crystal & space group & method & result \\
\hline
NiCuAl6 & P-6m2 & LDA & density 4.061 g/cm3; ⟨d_NN⟩ 2.445 angstrom; lattice parameter along the a axis 4.205 angstrom; length of lattice vector c 7.586 angstrom; ⟨d⟩ from the Ni site to its 11 NNs 2.611 angstrom \\
Mg4HfZrO8 & C2/m & r2SCAN & density 4.989 g/cm3; ⟨d_NN⟩ 2.034 angstrom; lattice parameter along the a axis 10.70 angstrom; unit-cell edge length b 6.049 angstrom; length of lattice vector c 6.294 angstrom; conventional unit cell angle β 126.0 deg \\